Computed values

Compound  System  Functional  Remark  Shear domain wall energy (Frenkel-Kontorova model) [eV/nm]  Frenkel-Kontorova tensile soliton energy [eV/nm]  Tensile domain wall thickness in the FK model [nm]
a bilayer of ZrSSe (S-Zr-Se from the bottom) on ZrSSe (Se-Zr-S from the bottom) sliding from AcB CaB to AcB AbC stacking  sites lettered from the bottom, anions in capitals  r²SCAN+rVV10  not checked against measurements  0.635  1.005  7.43